Computed values

Task: estimate the r²SCAN with HSE06 band edges result for lead replacing bismuth in sillenite-type Bi$_{12}$SiO$_{20}$ (remark: further charges may be stable).
Answer: ZPL of the conduction-band-to-defect transition (initial charge state 0) 2.79 eV, lattice relaxation energy for electron capture by the 0 charge state 0.79 eV, average phonon energy ⟨ħω⟩ for electron trapping at a defect of charge 0 48 meV, classical barrier for nonradiative electron capture in the 0 charge state 1.26 eV, peak emission energy E$_{em}$ for electron capture at charge 0 (if radiative) 1.99 eV and PL FWHM (300 K, electron capture, initial charge 0) 0.54 eV

Q: What does r²SCAN with HSE06 band edges give for Mg on Dy's site in Dy2OS2 (Pnma) (site 4c at 0.16 0.25 0.76) (remark: further charges may be stable)?
A: The ZPL of the conduction-band-to-defect transition (initial charge state 0) is 2.65 eV, the lattice relaxation energy for electron capture by the 0 charge state is 0.87 eV, the average phonon energy ⟨ħω⟩ for electron trapping at a defect of charge 0 is 32 meV, the lower limit of the Huang-Rhys parameter for electron capture at q = 0 is 27.2, the classical barrier for nonradiative electron capture in the 0 charge state is 0.91 eV and the peak emission energy E$_{em}$ for electron capture at charge 0 (if radiative) is 1.78 eV.